wurtzite ZnO [P63mc], Ag on Zn's site next to a vacancy of O, charge +2, spin 1/2, about Cs symmetry, nucleus: Zn with 4 O at 1.95 to 2.00 Å, 3.07 Å from the atom with the most spin, mean of 2 alike by r2SCAN on HSE06 geometries -> ⁶⁷Zn quadrupolar coupling constant CQ -9.45 MHz, atomic spin population (Voronoi partitioning) 0.008 electrons